DFT results

[GGA-PBEsol] Al4PN3 (P-43m): volume per atom = 12.6 Å³ per atom
[PET-MAD-S 1.6 (machine-learned potential)] CsRb (P2_1/m, no. 11): volume per atom = 108.0 Å³ per atom